Calculated properties

ordered Cd<sub>0.25</sub>Hg<sub>0.25</sub>Zn<sub>0.5</sub>Se in Pm, neutral Zn-site vacancy (V<sub>Zn</sub>) (site 2 of 2), supercell size: 32 atoms / r2SCAN / mean radial displacement of the defect's first coordination shell (positive outward) -0.049 angstrom / maximum displacement of a host atom from its unrelaxed position 0.235 angstrom
Ti<sub>2</sub>HfSnS<sub>8</sub> in P-1 / r²SCAN+D3(BJ) / average distance d<sub>avg</sub> from Hf to the 6 nearest atoms 2.523 angstrom
MgFeAlO<sub>4</sub> in Imma / PBEsol+DMFT / largest screened d-shell local moment in the paramagnetic phase 4.721 μB / largest instantaneous d-shell moment m<sub>inst</sub> 4.747 μB
YHfCoAs<sub>2</sub> in P6<sub>3</sub>mc, neutral As antisite on the Co site (As<sub>Co</sub>), supercell size: 30 atoms / B3PW91 (remark: doubtful: the moment doesn't fit the electron count, so bands are partly filled on this k-mesh) / cell spin magnetic moment 1 μB / maximum local spin moment 0.807 μB
Zr<sub>2</sub>TiGeO<sub>8</sub> in I-4, Ga on the Ge site (Ga<sub>Ge</sub>), substituted fraction x = 1/4 / PET-OMat-S (machine-learned potential) / substitution energy E<sub>sub</sub> 0.83 eV
AgCu<sub>3</sub>Al<sub>3</sub> in R3m, (11-20) slab, slab thickness = 5.5 Å / LDA (remark: doubtful: the cells may differ in a second way, such as a distortion that only some of them made, so their differences needn't come from the stated change) / density of states within about 0.2 eV of the Fermi energy 0.375 states/eV per atom
Al<sub>4</sub>Zr<sub>2</sub>C<sub>5</sub> in R-3m, Pb on the Zr site (Pb<sub>Zr</sub>), substituted fraction x = 1/6 / PBEsol / substitution energy E<sub>sub</sub> 7.09 eV
Ni<sub>3</sub>AgSn<sub>2</sub>Bi in Cm / PBEsol / enthalpy of formation -0.06 eV per atom
FeNb2O6 in C2/m, (001) surface, 6.0 Å film / PBEsol / valence band maximum below the vacuum level 3.40 eV
Hf4TiCN4 in I4/m, neutral N interstitial, 30-atom cell, from the pure elements / PBEsol / ΔE<sub>f</sub> 2.67 eV
NiBi in Cmcm / HSE06 / theoretical band-gap energy 0.00 eV; vs lab value: NiBi (B8_1, P63/mmc): band gap = 0 eV (a metal, no gap)
GeClBr in Pmn2<sub>1</sub>, Sb on the Ge site (Sb<sub>Ge</sub>), substituted fraction x = 1/8 / PET-OMat-S (machine-learned potential) (remark: doubtful: it includes the strain energy of another functional's geometry) / substitution energy E<sub>sub</sub> 1.43 eV
UOS in P4/nmm, As on the S site (As<sub>S</sub>), substituted fraction x = 1/8 / r2SCAN (remark: doubtful) / density of states within about 0.4 eV of the Fermi energy 0.677 states/eV per atom / spin polarisation in the vicinity of the Fermi level 95.90 %
La<sub>4</sub>Pt<sub>3</sub>Zn in Pmm2, Hg on the Zn site (Hg<sub>Zn</sub>), substituted fraction x = 1/4 / r²SCAN+SOC (remark: doubtful: it includes the strain energy of another functional's geometry) / substitution energy E<sub>sub</sub> -0.50 eV
RhSnTe in P2<sub>1</sub>/c, (110) slab, slab thickness = 8.8 Å / HSE06 / theoretical minimum direct band gap 0.434 eV
Sc<sub>6</sub>Ag<sub>5</sub>Cu in Immm, neutral Ag antisite on the Sc site (Ag<sub>Sc</sub>) (next to 7 Ag, 1 Cu and 6 Sc), supercell size: 24 atoms / PBEsol / density of states within about 0.4 eV of the Fermi energy 0.850 states/eV per atom
Eu<sub>2</sub>Hf<sub>2</sub>O<sub>7</sub> pyrochlore, neutral Eu-site vacancy (V<sub>Eu</sub>), 44-atom supercell, elemental reference states / PBEsol / ΔE<sub>f</sub> 10.70 eV
Ta<sub>8</sub>Mo in I4/mmm / r2SCAN / density of states within about 0.2 eV of the Fermi energy 1.156 states/eV per atom
MgAl2Se4 in I-4, Sb substituting for Se, 1 in 20 / HSE06 (remark: doubtful: it includes the strain energy of another functional's geometry) / substitution energy E<sub>sub</sub> 2.68 eV
Ba<sub>3</sub>Hf<sub>2</sub>MnO<sub>9</sub> in P-3m1 / rMS-RPBEl / theoretical band-gap energy 2.28 eV
B<sub>2</sub>PAs in I-42d, (110) slab, slab thickness = 9.8 Å / r2SCAN / valence band maximum below the vacuum level 5.59 eV
Nb<sub>6</sub>FeSn<sub>2</sub> in P31m, Cd on the Sn site (Cd<sub>Sn</sub>), substituted fraction x = 1/6 / r²SCAN+SOC (remark: doubtful: it includes the strain energy of another functional's geometry) / substitution energy E<sub>sub</sub> 1.42 eV
Sc<sub>2</sub>NiAl, (110)-oriented film, roughly 9 Å in thickness, outermost Al sites occupied by Mg / HSE06 / theoretical band-gap energy 0.00 eV
ZrCd in P4/nmm, (001) slab, slab thickness = 8.9 Å / r²SCAN+SOC / density of states within about 0.2 eV of the Fermi energy 1.410 states/eV per atom